First-principles data

## LuSc3C2F4 (No. 8)
HSE06+D3(BJ) results
remark: doubtful
electron effective mass: 0.63 m_e

## Sn2TiS6 (No. 12)
r²SCAN+rVV10 results
remark: doubtful
electron effective mass: 0.98 m_e

## Al5PSb4 (No. 44)
MS-PBEl results
electron effective mass: 0.40 m_e

## Y4O4I3Br (No. 8)
rVV10 results
electron effective mass: 1.21 m_e